First-principles data

PhSH adsorbed on bare Mo(110) (coverage 0.89 per nm², intact) was studied in rev-vdW-DF2 (remark: at best metastable, as a reacted form is lower in r2SCAN+rVV10), where its shortest bond from adsorbate S to surface Mo equals 2.44 angstrom.